Calculated properties

formula & symmetry & system & theory & remark & result \\
\hline
Pt1 Se4 Ta1 & P2/m & pressure: 1 GPa & r²SCAN+D3(BJ) & - & D(E) averaged from about 0.2 eV below to about 0.2 eV above E_F 0.516 states/eV per atom \\
CoFeAl & I4mm & - & BEEF-vdW & - & D(E) averaged from about 0.2 eV below to about 0.2 eV above E_F 0.660 states/eV per atom; average v_F 3.481 10⁵ m/s; spin polarisation near the Fermi level -35.13 %; maximum local spin moment 2.300 Bohr magnetons; magnetocrystalline anisotropy energy (MAE, easy axis positive) 0.071 meV/atom; MAE density (easy axis if positive) 0.953 MJ/m³ \\
TiCo5Al4 & P4/mmm & +3% uniaxial strain along [110], other dimensions held & r2SCAN & - & D(E) averaged from about 0.2 eV below to about 0.2 eV above E_F 0.436 states/eV per atom; spin polarisation near the Fermi level 57.58 %; maximum local spin moment 0.772 Bohr magnetons \\
Mo4Al3 & Fmmm & - & HSE06 & - & D(E) averaged from about 0.2 eV below to about 0.2 eV above E_F 0.436 states/eV per atom \\
Co2 Cu1 Ga1 Te4 & I-42m & - & vdW-DF-cx & not the ground state; doubtful & D(E) averaged from about 0.2 eV below to about 0.2 eV above E_F 0.886 states/eV per atom \\
Ni3 Sn1 & P6_3/mmc & pressure: 8 GPa & OFR2 & - & D(E) averaged from about 0.2 eV below to about 0.2 eV above E_F 0.561 states/eV per atom \\
Ge1 Pt1 Ti1 & P2_1/m & - & r2SCAN & - & D(E) averaged from about 0.2 eV below to about 0.2 eV above E_F 0.652 states/eV per atom; G_H 52.74 GPa; E_Hill 142.6 GPa; Poisson's ratio (Voigt–Reuss–Hill average) 0.351; longitudinal sound speed in the polycrystalline material 4.527 km/s; transverse sound velocity v_t of the polycrystalline aggregate 2.167 km/s \\
Ba2 Mo1 O6 Ta1 & Fm-3m & pressure: 10 GPa & OFR2 & - & D(E) averaged from about 0.2 eV below to about 0.2 eV above E_F 0.392 states/eV per atom \\
LiNbPt2 & P4/mmm & - & WC & - & D(E) averaged from about 0.2 eV below to about 0.2 eV above E_F 0.607 states/eV per atom \\
C1 Mg1 Ti2 & R-3m & shear strain of +3.6% between the [11-20] and [0001] directions & r2SCAN & - & D(E) averaged from about 0.2 eV below to about 0.2 eV above E_F 0.462 states/eV per atom; average v_F 3.192 10⁵ m/s; strain energy per atom 0.465 meV/atom; τ 0.620 GPa \\
NiCo2Ir2ZnGa2 & P4mm & - & PBEsol & - & D(E) averaged from about 0.2 eV below to about 0.2 eV above E_F 0.572 states/eV per atom; spin polarisation near the Fermi level -33.25 %; maximum local spin moment 0.872 Bohr magnetons \\
Ag1 Co1 Cu1 Ni1 & Pmm2 & uniaxial strain ε = +1% along [001] & TM & - & D(E) averaged from about 0.2 eV below to about 0.2 eV above E_F 0.772 states/eV per atom; average v_F 3.381 10⁵ m/s; spin polarisation near the Fermi level -49.89 %; maximum local spin moment 1.803 Bohr magnetons \\